DFT results

We ran PBEsol on polar o-Hf0.5Zr0.5O2 with 6.25% of the cations replaced by Lu and 1.56% of the O sites left vacant as compensation (ε_xx = ε_yy = -2% referred to the polar phase's (111) plane, this phase's own lowest-energy orientation, one SQS realization, Hf15Zr15Lu2O63) (remark: not checked against measurements) and found that its shortest edge of the pseudocubic cell is 5.020 Å, its middle edge of the pseudocubic cell is 5.050 Å and its longest edge of the pseudocubic cell is 5.198 Å.